According to DFT (PBE), Ga₂AlSb₃ in P3m1 has a ΔEf of -0.2 eV atom⁻¹. At the revTPSS level, BaSrZr2O6 in Pmm2 (remark: doubtful) shows a harmonic mean of the directional hole effective masses of 1.203 mₑ. At the PET-MAD-S 1.6 (machine-learned potential) level, TaMoC2 in P4/mmm shows a second-order elastic constant C44 of 75.91 GPa, a Poisson's ratio (Voigt–Reuss–Hill average) of 0.313, an aggregate compressional wave velocity VP of 6.183 km s⁻¹, a S-wave velocity of the polycrystalline material of 3.224 km s⁻¹ and a Debye temperature (elastic) of 486.8 K. According to DFT (PBE), TiTaRuCo in P4mm (+1% (110) biaxial strain) has a (110) out-of-plane strain of -0.930 %.